First-principles data

Calculations on Lu2VNiO6 (No. 148) with hybrid DFT (HSE06) yield a calculated electronic band gap of 2.62 eV. Calculations on Na5H4F (No. 166) (-1% biaxial strain in the (0001) plane) with DD-r2SCANH yield a calculated electronic band gap of 6.45 eV.